Within r2SCAN+U, monoclinic Fe3O8Te (P2, monoclinic) is found to have a Te-site V_zz of -4.11 ×10²¹ V/m² and a η of the EFG at Te of 0.28.
tetragonal AlCa6Mg (I4/mmm, tetragonal) was studied in DFT (r2SCAN), where its absorption cross section per particle volume (C_abs/V) for a small sphere immersed in water, 400 to 700 nm equals 48 μm²/μm³ and its absorption cross section per particle volume (C_abs/V) for a small sphere immersed in water, 700 to 1350 nm equals 5.4 μm²/μm³.
monoclinic PdRh2Te4 (C2/m, monoclinic) was studied in DFT (r2SCAN), where its bare conduction-electron plasma energy E_p equals 3.68 eV, its lowest bare plasma energy over all polarisations equals 2.85 eV, its position of the lowest plasmon resonance equals 18.75 eV, its plasmonic FOM (−Re ε/Im ε) at 633 nm equals 0.29, its α_s (opaque sample) equals 43 % and its VLT (10 nm film) equals 29 %.
monoclinic AcLaSe4Tl2 (P2/m, monoclinic) was studied in r2SCAN+rVV10, where its d_NN(La–Se) equals 3.03 Å, its d_NN(Ac–Se) equals 3.09 Å and its d_NN(Tl–Se) equals 3.32 Å.
tetragonal CrF4Pb (I4/mcm, tetragonal) was studied in r2SCAN+U, where its m_h (∥ ab) equals 18 m_0 and its hole effective mass along the c axis equals 19 m_0.
C9H12CuN2O7 (P-1) was studied in hybrid DFT (HSE06), where its calculated energy band gap equals 4.2 eV.
Within r2SCAN+rVV10 shifted to the HSE06 gap, tetragonal ordered Hg0.75Cd0.25S (I-42m, tetragonal) is found to have an ordinary index n_o at 589 nm (E ⊥ c) of 2.74 and a real part of the refractive index for E ∥ c at 589 nm of 2.73.
orthorhombic Al3Ir4Zn (Pmmm, orthorhombic) was studied in DFT (r2SCAN), where its bare conduction-electron plasma energy E_p equals 5.54 eV, its lowest bare plasma energy over all polarisations equals 5.34 eV, its position of the lowest plasmon resonance equals 23.91 eV, its α_s (opaque sample) equals 46 %, its VLT (10 nm film) equals 32 % and its hyperbolic bandwidth equals 0.00 eV.